First-principles data

DFT (LDA) run on Hg4SSe3 (space group Cc) (remark: doubtful: the cells may differ in a second way, such as a distortion that only some of them made, so their differences needn't come from the stated change) finished: reflectivity R(λ = 589 nm) = 37.34 %
DFT-HSE06 run on Ba2Cu2Cd2Te5 (space group P1), at 1 GPa finished: calculated energy gap = 1.60 eV